DFT results

crystal & symmetry & case & functional & formation enthalpy [eV] \\
\hline
Hf$_3$ZrRu$_4$ & Pmmm & V$_{\mathrm{Ru}}^{0}$ center (next to 8 Hf), 32-site supercell, all Δμ = 0 relative to the elemental phases & PET-MAD-S 1.6 (machine-learned potential) & 2.38 \\
Hg$_4$SiSe$_6$ & Cc & V$_{\mathrm{Se}}^{0}$ center (site 4 of 6), 44-site supercell, all Δμ = 0 relative to the elemental phases & r2SCAN & 1.22 \\